Within RPBE, GdFeO3 [Pnma] (remark: the highest of several in any direction) is found to have a LO phonon at Γ of 522 cm⁻¹.
As measured, YbS (Fm-3m) has a zone-centre LO phonon of 272 cm⁻¹ (300 K). Within optB88-vdW, NaCl-type YbS (remark: the same as its TO mode, since it is a metal in this method) is found to have a LO phonon at Γ of 222 cm⁻¹.
As measured, YbTe (Fm-3m) has a zone-centre LO phonon of 145 cm⁻¹ (IR). Within vdW-DF3-opt2, NaCl-type YbTe (remark: the same as its TO mode, since it is a metal in this method) is found to have a LO phonon at Γ of 121 cm⁻¹.
Within RPBE, pyrochlore Ti2Y2O7 [Fd-3m] (remark: the highest of several) is found to have a LO phonon at Γ of 679 cm⁻¹.
Within DFT-r2SCAN, Cs2SO4 [Pnma] (remark: the highest of several in any direction) is found to have a LO phonon at Γ of 1138 cm⁻¹.
Within r2SCAN0, CrK2O4 [Pnma] (remark: the highest of several in any direction) is found to have a LO phonon at Γ of 1039 cm⁻¹.
chalcopyrite SnZnP2 was studied in r2SCANh (remark: the highest of several in any direction), where its LO phonon at Γ equals 368 cm⁻¹.
delafossite CuGaO2 [R-3m] was studied in PBE0 (remark: the highest of several in any direction), where its LO phonon at Γ equals 766 cm⁻¹.
NaNO2 [Imm2] was studied in revPBE+D3 (remark: the highest of several in any direction), where its LO phonon at Γ equals 1319 cm⁻¹.
In experiments on AgF (Fm-3m), the zone-centre LO phonon is 9.6 THz (NaCl structure). Within optB86b-vdW, B1 AgF (remark: the same as its TO mode, since it is a metal in this method) is found to have a LO phonon at Γ of 186 cm⁻¹.
Within r2SCAN0, zircon VLuO4 (remark: the highest of several in any direction) is found to have a LO phonon at Γ of 1019 cm⁻¹.
Within PBE0, perovskite KCuF3 [I4/mcm] (remark: the highest of several in any direction) is found to have a LO phonon at Γ of 547 cm⁻¹.
Experiment gives EuTe (phase not stated) a zone-centre LO phonon of 145 cm⁻¹ (1.8 K, resonant Raman scattering). rock-salt EuTe [Fm-3m] was studied in vdW-DF3-opt2 (remark: the same as its TO mode, since it is a metal in this method), where its LO phonon at Γ equals 120 cm⁻¹.
Within DFT-PBEsol, monoclinic YK3F6 (remark: the highest of several in any direction) is found to have a LO phonon at Γ of 463 cm⁻¹.
MnCoNiLi3O6 [C2] was studied in B3LYP (remark: the highest of several in any direction), where its LO phonon at Γ equals 688 cm⁻¹.
Within r2SCAN+D4, stibnite Sb2S3 (remark: the highest of several in any direction) is found to have a LO phonon at Γ of 348 cm⁻¹.
In experiments on EuSe (Fm-3m), the zone-centre LO phonon is 182 cm⁻¹ (cubic, 300 K, IR measurement). Within vdW-DF3-opt2, rock salt EuSe (remark: the same as its TO mode, since it is a metal in this method) is found to have a LO phonon at Γ of 147 cm⁻¹.
sulvanite (VCu3S4) was studied in DFT (LDA) (remark: the highest of several), where its LO phonon at Γ equals 465 cm⁻¹.
Experimentally, CdO (Fm-3m) has a zone-centre LO phonon of 65.5 meV. Within rVV10, CdO [Fm-3m] (remark: the same as its TO mode, since it is a metal in this method) is found to have a LO phonon at Γ of 239 cm⁻¹.
zircon-type TmPO4 was studied in HSEsol (remark: the highest of several in any direction), where its LO phonon at Γ equals 1228 cm⁻¹.
Within HSE06+D3, VNdO4 [I4_1/amd] (remark: the highest of several in any direction) is found to have a LO phonon at Γ of 993 cm⁻¹.
brucite MgO2H2 was studied in RPBE (remark: it relaxed far from the starting structure; the highest of several in any direction), where its LO phonon at Γ equals 3794 cm⁻¹.
Within B3LYP, calomel (HgCl) (remark: the highest of several in any direction) is found to have a LO phonon at Γ of 294 cm⁻¹.
Within DFT-PBEsol, NaCl-type LaS (remark: the same as its TO mode, since it is a metal in this method) is found to have a LO phonon at Γ of 268 cm⁻¹.
Ag2MoO4 [Fd-3m] was studied in revPBE (remark: the highest of several), where its LO phonon at Γ equals 821 cm⁻¹.
Within BLYP, double perovskite FeNaCs2Cl6 (remark: the highest of several) is found to have a LO phonon at Γ of 242 cm⁻¹.
Pb2KCl5 [P2_1/c] was studied in DFT-PBE (remark: it relaxed far from the starting structure; the highest of several in any direction), where its LO phonon at Γ equals 217 cm⁻¹.
Within DFT-r2SCAN, tetragonal ZnF2 (remark: the highest of several in any direction) is found to have a LO phonon at Γ of 513 cm⁻¹.
Within DFT-r2SCAN, gahnite (Al2ZnO4) (remark: the highest of several) is found to have a LO phonon at Γ of 832 cm⁻¹.
Within DFT-PBE, scheelite-type CaMoO4 [I41/a] (remark: the highest of several in any direction) is found to have a LO phonon at Γ of 883 cm⁻¹.
InTe [Fm-3m] was studied in r2SCAN+D3 (remark: the same as its TO mode, since it is a metal in this method), where its LO phonon at Γ equals 88.1 cm⁻¹.
Within PBE0, CdCl2 [R-3m] (remark: the highest of several in any direction) is found to have a LO phonon at Γ of 231 cm⁻¹.